First-principles data

When La(SH)3 (P63/m) is calculated with HSE06, the theoretical bandgap energy is 3.39 eV. When trigonal Cs₃Sc(AsO₄)₂ (P-3m1, no. 164) is calculated with r2SCAN, the theoretical minimum direct band gap is 4.77 eV.